Calculated properties

The V_S^0 defect (site 5 of 5) in Mo3ReS5Se3 (Cm) (24-atom supercell, referenced to the pure elements) was studied in vdW-DF2 (remark: doubtful: it includes the strain energy of another functional's geometry), where its E_f equals 2.46 eV.